Simulation summary

Q: What does DFT (r2SCAN) give for Co at the coincidence interface of Cu(111) with Mo(110) (most stable site, one solute atom per 1.11 nm², matched at 10:8 surface cells, rotated by 5.3°, Mo strained by 0.3% and -1.7%) (remark: an idealized interface, with no sites tried inside the Mo)?
A: The distance from the Co solute to the nearest Cu atom is 2.38 Å, the distance from the Co solute to the nearest Mo atom is 2.57 Å, the Bader charge of solute Co is 0.03 e, the Hirshfeld-partitioned magnetic moment of solute Co is 1.73 Bohr magnetons and the Voronoi cell volume of the Co solute is 12.2 Å3.